TlBiS₂ (C2/c) by r²SCAN+rVV10 -> net magnetic moment 0.0 μB per atom